wurtzite AlN [P63mc] by LDA -> calculated min. direct gap 4.369 eV [measured: band gap 6.2 eV (2H, direct)]
PbMg3Se2Te2 [Cm], on the lattice of PbCd3Se2Te2 by PW91 -> calculated min. direct gap 2.049 eV